ωB97M-V/SMD//B3LYP-D4 run on aqueous cleavage of the Ti-N bond of Ti(OOH)(OH)2-NHTi(OH)3 (a cluster model of titanium nitride in peroxide) by acid hydrolysis with H3O⁺, 3 additional explicit water molecules, 1 M etchant, hydrolysis (remark: this method missed its lab check; the metal has fewer neighbors than in many solids, so may react far more easily than its film; the metal may hold too few waters; ωB97M-V's barriers on metals are below measured ones; forms with a further bridge, which can be much lower, were left out) finished: ΔG‡ at 25 °C (maximum rise in G from the reactants or any prior minimum) = 23.5 kJ/mol, lg(k/s⁻¹) per bond from Eyring theory at 25 °C and c(etchant) = 1 mol/L = 8.7
optB88-vdW//rev-vdW-DF2 run on reaction SiH2Cl2* → SiH2Cl* + Cl* on Co/Si-terminated CoSi(100) precovered with 1.9 (Cp) per nm², 1.56 nm² of surface per periodic cell (remark: not checked against measurements) finished: reaction energy at infinite separation of the adsorbed species = -0.03 eV
RPBE//rev-vdW-DF2 run on reaction TiCpCl3* → TiCpCl2* + Cl* on Al-terminated Al3Ti(110) precovered with 2.9 CH3CH(CH2)CH3 per nm², 1.4 nm² of surface per periodic cell (remark: the layer rearranges into a higher form than its reference, and a lower one may exist; the search may have missed a lower arrangement of the layer; any barrier to entering the layer is left out) finished: energy of the activated complex relative to the reactant in the gas phase = 1.99 eV
transition-state theory on PBEsol with r2SCAN+rVV10's prefactor run on adsorbed Ta monomer at a type-B step (triangular microfacet) on Os(0001) (remark: the same calculation in r2SCAN+rVV10 missed its lab check on barriers) finished: hopping rate per path along the step edge, at its foot, at 25 °C = 0.0012 s⁻¹, hopping rate per path along the step edge, at its foot, at 100 °C = 1.4 s⁻¹, hopping rate per path along the step edge, at its foot, at 250 °C = 4100 s⁻¹, hopping rate per path along the step edge, at its foot, at 400 °C = 350000 s⁻¹
r2SCAN on r2SCAN+rVV10 geometries run on OH- and H-passivated Si(100)-2×1 (one of each per dimer, OH lining one side of the row and H the other), N atom (in C6H19AlN3; bonded to 2 C and Al) of reacted Al(NMe2)3 (turned into C6H19AlN3 (with H from the slab, on O)), coverage = 0.85/nm2 (remark: the surface is metastable, as it has a lower form; other products may be lower) finished: ground-state QTAIM charge of N = -1.50 e, Bader charge on core-ionised N, counting the hole's positive charge = -1.28 e, increase in the adsorbate's Bader electron population with the core hole (an overestimate of the charge transfer) = 0.09
HSE06 ΔSCF on r2SCAN+rVV10 geometries run on OH-terminated amorphous Ta2O5 (4.7 OH nm⁻²), surface O atom (bonded to Ta, and to Ta of the adsorbate; 1.3 Å below the adsorbate-free surface's top heavy atom) beside the adsorbed product of the step O-H* + Ta(NtBu)(NEt2)3 → O-Ta(NtBu)(NEt2)2* + HNEt2, coverage = 0.79/nm2 (remark: its lab check passed, but had no case like this; one small patch, and a learned potential made the glass; the surface is metastable, as it has a lower form; the product may have lower forms) finished: O 1s BE (vs. E_vac of the adsorbate-free surface, one-point calibration to experiment) = 534.27 eV, E_B(O 1s) − E_B(substrate O 1s) = -1.04 eV
DD-r2SCAN run on zinc-blende SiGe (F-43m), P on Ge's site next to a vacancy of Ge, an ordered alloy, net spin 1 μB at charge 0 and 0 μB at charge -1 (remark: the same atoms are lower as another defect; it has rearranged away from the named sites; a lower electronic state was found; from an extrapolated curve; such values missed their lab check) finished: ΔE_rel at q = 0, initial geometry q = -1 = 0.28 eV
hybrid DFT (HSE06) run on V_Si near the interface of SiO2 on strain-relaxed Si0.5Ge0.5(001), 1.8 Å into the Si0.5Ge0.5 from interface 2, at a site bonded to 1 Ge + 1 O + 2 Si (remark: one site in one model; not converged with the cell's size; this method missed its lab check) finished: optical (vertical) defect level for charge -1 → -2, referenced to the valence band edge of Si0.5Ge0.5 = 0.83 eV, ionic relaxation energy in charge state -2 after a vertical transition from charge state -1 = 0.14 eV, optical (vertical) defect level for charge -2 → -1, referenced to the valence band edge of Si0.5Ge0.5 = 0.49 eV, ionic relaxation energy in charge state -1 after a vertical transition from charge state -2 = 0.20 eV, ΔQ (-1/-2) = 4.0 amu^½ Å
DFT (r2SCAN) run on amorphous In-Zn mixed oxide with a molar In-to-Zn ratio of 2:1, O atom (bonded to 3 In and 1 Zn; 3.20 Å from the defect) at an O vacancy with one H 3.1 Å away (charge -1; as H on metal; the missing O was bonded to 3 In; the metals nearest to the vacant site are In at 1.5 Å, In at 2.1 Å, In at 2.4 Å, Zn at 2.4 Å and In at 3.6 Å) (remark: not checked against measurements; a learned potential made the glass; it may ionize in a larger cell; metals trap two of the electrons, and in HSE06 such forms are almost never as stable as charge +1; includes a lasting rearrangement of the glass; without the cell's charged background, about 0.2 eV higher per unit of positive charge; with the core hole its sign may differ) finished: initial-state O 1s core-level binding energy shift relative to the O average in the defect-free film = -0.01 eV, change in the atom's initial-state O 1s binding energy on introducing the defect = 0.20 eV
DFT (r2SCAN) run on RuAl (Pm-3m), complex of two manganese atoms replacing two aluminum atoms, CsCl type, 108-site supercell, r = 3.02 Å (lattice-site distance 2.98 Å), 4 common host neighbours, ferromagnetic configuration finished: change in relaxation volume upon pair formation = 0.1 Å3, greatest distance moved by a host atom = 0.02 angstrom, q_Bader(Mn) = 0.71 e, shortest Mn-Ru interatomic distance = 2.56 angstrom, off-centre shift of manganese relative to its lattice site = 0.02 angstrom
r2SCAN+rVV10 run on SiMe2(NMe2)2 adsorbed on bare TiN(111), ending in Ti, coverage 1.08 per nm², intact (remark: the slab's magnetism is unchecked; the slab's magnetism is probably much exaggerated; at best metastable, as a reacted form is lower in r2SCAN+rVV10) finished: d_min(C_ads-Ti_surf) = 2.57 angstrom, d_min(N_ads-Ti_surf) = 2.37 angstrom, d_min(H_ads-Ti_surf) = 2.20 angstrom, maximum change in Si–N bond length upon adsorption = 0.076 angstrom, maximum change in C–N bond length upon adsorption = 0.044 angstrom, maximum change in C–H bond length upon adsorption = 0.027 angstrom
ωB97M-V/C-PCM//B3LYP-D4 run on aqueous Ge–Sn oxidation reaction between H2O2 and the GeH2(OH)–SnH3 molecular cluster model of GeSn, 3 extra explicit H2O, [etchant] = 1 M, multistep oxidation pathway (remark: this method missed its lab check; the change with temperature is unreliable) finished: lg(k/s⁻¹) per bond from Eyring theory at 80 °C and c(etchant) = 1 mol/L = -7.6
transition-state theory on rev-vdW-DF2//r2SCAN+rVV10 run on (10-10) face of α-quartz SiO2 carrying 7.6 vicinal silanol groups per nm², etch step (*O)3Si(OH) + HCl(g) → (*O)2SiCl(OH) + *OH (HCl breaking the Si-O back bond), computational cell spanning 1.31 nm² in the surface plane (remark: r2SCAN+rVV10 missed its lab check on barriers) finished: decadic logarithm of the barrier-crossing frequency per vacant site in s⁻¹ from the gas at 1 Torr and 25 °C = -27.6, decadic logarithm of the barrier-crossing frequency per vacant site in s⁻¹ from the gas at 1 Torr and 250 °C = -14.8, decadic logarithm of the barrier-crossing frequency per vacant site in s⁻¹ from the gas at 1 Torr and 600 °C = -7.8, log10 of the rate constant in s⁻¹ for reaction from the adsorbed state at 25 °C = -23.4, log10 of the rate constant in s⁻¹ for reaction from the adsorbed state at 250 °C = -8.0, log10 of the rate constant in s⁻¹ for reaction from the adsorbed state at 600 °C = 0.1
B3LYP-D4/C-PCM with no outer waters run on aqueous [TiO(C6H5NO2)(H2O)4]²⁺, distorted octahedral, singlet, ligand bound by 1 carboxyl O, protonated at ring N; ligand, in any protonation state: picolinate finished: bond distance d(O–H) for the H with the most positive atomic charge = 0.972 angstrom, zero-point energy = 547.9 kJ/mol, CN of Ti = 6
BEEF-vdW on rescaled rev-vdW-DF2 geometries run on scandium incorporated at one Si lattice site 3.0 Å beneath the NiSi2(111) surface (Si-terminated) (remark: the same calculation in rev-vdW-DF2 missed its lab check on pure metals) finished: reaction energy ΔE for host + Sc(s) → Sc-substituted host + Si(s) = -0.87 eV, segregation energy relative to the equivalent site 4.6 Å below the surface (negative if this site is favored) = -0.28 eV
r2SCAN on HSE06 geometries run on HfZrO4 (Pc), nitrogen at the oxygen position next to scandium at the hafnium position, polar orthorhombic phase, Hf and Zr in alternate (001) planes, charge +3, spin 1/2, on the O site with 2 Hf and 1 Zr at a mean 2.11 Å, about C1 symmetry, nucleus: O with 2 Hf at 2.12 to 2.21 Å and 2 Zr at 2.14 to 2.30 Å, 2.53 Å from the atom with the most spin finished: quadrupolar coupling constant χ of oxygen-17 = -1.32 MHz, net unpaired spin inside the atomic Voronoi polyhedron = 0.020 electrons
ωB97M-V/SMD//B3LYP-D4 run on third transition state in the aqueous cleavage of the Si-O bond of Si(OH)2F-OSi(OH)3 (a cluster model of SiO2) by acid hydrolysis with H3O⁺, 1 further explicit water, etchant at 1 mol/L, associative path; at this point: H transfer finished: Si–O(leaving group) Wiberg bond index = 0.33, IAO charge on the central Si atom = 1.97 e, IAO-derived partial atomic charge on the O being displaced = -0.83 e
HSE06 ΔSCF on r2SCAN geometries run on amorphous In-Ga mixed oxide with a molar In-to-Ga ratio of 2:1, In atom (with a share of the trapped electrons; neighbours O at 2.06, 2.11 and 2.13 Å; nearest metal Ga at 2.64 Å; 5.34 Å from the defect) at interstitial H (charge -1; as a hydroxyl; nearest metals In at 2.5 Å, In at 2.7 Å, In at 2.7 Å, In at 2.7 Å and In at 2.8 Å) (remark: not checked against measurements; a learned potential made the glass; metals trap two of the electrons, and in HSE06 such forms are almost never as stable as charge +1; includes a lasting rearrangement of the glass; without the cell's charged background, about 0.2 eV higher per unit of positive charge) finished: In 3d XPS binding energy shift vs. the mean over In atoms in the defect-free film = -0.01 eV
HSE06 on r2SCAN geometries run on amorphous In-Ga-Zn-O (In:Ga:Zn = 5:1:3), O atom (bonded to 1 Ga and 3 Zn; 3.16 Å from the defect) at an O vacancy holding one H (charge +1; as H on metal; the missing O was bonded to 3 In and 1 Zn; nearest metals Zn at 1.9 Å, In at 2.1 Å, In at 2.2 Å, In at 2.8 Å and Zn at 3.0 Å) (remark: such values missed their lab check; a learned potential made the glass) finished: oxygen-17 quadrupolar coupling C_Q = 1.90 MHz
optB88-vdW//rev-vdW-DF2 run on Ru(hfac)2(CO)2 adsorbed on Ru(0001) precovered with 0.6 hfac per nm², 1.59 nm² cell, hfac: hexafluoroacetylacetonate (remark: the same calculation in rev-vdW-DF2 missed its lab check on clean surfaces; an adsorbed state may be short-lived) finished: binding energy to the surface (negative if bound) = -3.55 eV, adsorption energy difference from the bare surface (positive if weaker) = -0.07 eV
optB88-vdW//rev-vdW-DF2 run on Al(C2H5)3_ads → Al(C2H5)2_ads + C2H5_ads on the Al/Rh-terminated (110) face of RhAl (areal density of preadsorbed Rh = 15.8 nm⁻²), 1.01 nm² of surface per periodic cell (remark: the same calculation in rev-vdW-DF2 missed its lab check on clean surfaces' barriers) finished: energy of the activated complex relative to the reactant in the gas phase = -3.01 eV, ΔE_TS relative to the clean surface (gas-phase reference for both) = -1.58 eV
r2SCAN+rVV10 run on (0001) surface of wurtzite (P63mc) GaN, with water at a chemical potential of -1.0 eV from a free molecule's energy at 0 K, lowest termination found, mean of both sides, with OH⁻ added on the polarization's positive face and H⁺ added on its negative one (remark: this method missed its lab check) finished: E_s = 1.01 J m⁻²
DFT (r2SCAN) run on θ-Al2O3, hafnium at the aluminum position next to an interstitial hydrogen atom, charge -1, Cs symmetry, atom: the defect's H, with 2 Al, 1 Hf and 2 O as neighbours finished: on-site IFC along the stiffest principal axis (rest of the lattice fixed) = 10.7 eV/Å², middle eigenvalue of the on-site force-constant matrix with all other atoms held fixed = 7.97 eV/Å², minimum principal value of the onsite force-constant tensor Φ_ii (all other atoms clamped) = 6.13 eV/Å², harmonic ZPE(H) − ZPE(D) = 80 meV
harmonic transition-state theory on rev-vdW-DF2 run on reaction AlH3(N(CH3)3)* → AlH2(N(CH3)3)* + H* on Al-terminated θ-CuAl2(001) precovered with 1.1 iPr-amd per nm², 1.83 nm² cell, iPr-amd: N,N'-diisopropylacetamidinate (remark: this method missed its lab check on clean surfaces' barriers; the saddle is mainly another motion than the bond's breaking; may be too fast, as any rise to the separated fragments isn't counted) finished: log10(k_f/s⁻¹) at 200 °C = 7.7, log10(k_f/s⁻¹) at 300 °C = 8.7, log10(k_f/s⁻¹) at 400 °C = 9.5, base-10 logarithm of the reaction probability per incident gas molecule at 300 °C, if not blocked by the layer = 0.0
r2SCAN+rVV10 run on SnO (P4/nmm), decohesion between adjacent (001) planes, litharge-type (tetragonal PbO) lattice, symmetric Sn termination, cut across an interplanar spacing of 2.48 Å (remark: on a k-mesh that may miss the band edges) finished: calculated E_g with the two halves rigidly pulled apart by 1.4 Å = 0.31 eV, calculated E_g with the two halves rigidly pulled apart by 1.9 Å = 0.34 eV, calculated E_g with the two halves rigidly pulled apart by 2.6 Å = 0.36 eV, calculated E_g with the two halves rigidly pulled apart by 3.6 Å = 0.37 eV
ωB97M-V with measured sublimation enthalpies and rev-vdW-DF2's formation energy of the solid run on reaction Ir(EtCp)(cod)(g) + AlH3(N(CH3)3)(g) → IrAl(s) + cyclo[C(CHCH3)CHCHCHCH](g) + N(CH3)3(g) + 4 C2H4(g), cod: 1,5-cyclooctadiene (remark: this method missed its lab check) finished: change in enthalpy on reaction, ΔH, at 298 K = 0.83 eV
PBE0-D3(BJ)//ωB97X-D3(BJ) run on product complex of the gas-phase protolysis Rh(EtCp)(chd) + N2H4 → Rh(NH2NH)(chd) + EtCpH, singlet; EtCpH: 1-ethylcyclopentadiene, chd: 1,3-cyclohexadiene (remark: not checked against measurements) finished: relative enthalpy at 298 K (vs. separated reactants) = 97.1 kJ/mol
r2SCAN+rVV10 on rescaled rev-vdW-DF2 geometries run on outward diffusion of S at the Ti(0001) surface, 1.9 S atoms/nm², from its most stable site up to 2.15 Å deep to that on the surface (remark: not checked against measurements; magnetic, but relaxed without spin; a whole plane shifted sideways, so it may depend on the slab's size) finished: ZPE-uncorrected overall barrier = 0.24 eV
HSE06 ΔSCF on r2SCAN+rVV10 geometries run on hydroxylated monoclinic ZrO2(-111), with 4.5 bridging OH per nm², Cl atom (bonded to Zr of the surface; accepting 2 H bonds from O) of reacted SOCl2 (split into OS (on O and Zr), HCl (with H from the slab, on Zr) and Cl (on Zr)), coverage 0.75 per nm² (remark: its lab check passed, but had no case like this; other products may be lower) finished: Cl 2p3/2 BE (vs. E_vac of the adsorbate-free surface, one-point calibration to experiment) = 202.17 eV
DFT (r2SCAN) run on crystalline InGaZnO4 (R3m) containing 4.9×10²⁰ cm⁻³ of substitutional H on 1% of the O positions, Ga, Zn in separate layers, ordered array of neutral dopants, site adjacent to 1 Ga and 3 Zn atoms, undoped-host r2SCAN cell, SOC off (remark: the same calculation in HSE06 missed its lab check) finished: optical bandgap increase with E_F raised rigidly in the undoped host bands to give the same electron count = 0.794 eV, optical mass for the same number of electrons added to the frozen bands of the undoped host = 0.354 mₑ, unscreened plasma frequency ħω_p (rigid-band model of the undoped host, same electron density) = 1.38 eV
HSE06-D3(BJ)//r2SCAN+rVV10 run on clean (110) InP, reaction Si2H6(g) → SiH3* + SiH3* (dissociative adsorption; SiH3 goes to the In atom and SiH3 to the P atom) at two bonded surface atoms (bare In and bare P), calculated in a cell of 1.47 square nanometers (remark: not checked against measurements) finished: reactant E_ad (negative for exothermic adsorption) = -0.81 eV, relative energy of the product (non-interacting reactants taken as zero) = -1.46 eV
ωB97X-D3(BJ) run on gaseous Sn(hmds)(OH)⁻, doublet, anion of: (bis(trimethylsilyl)amido)(hydroxo)tin finished: vibrational zero-point energy = 6.563 eV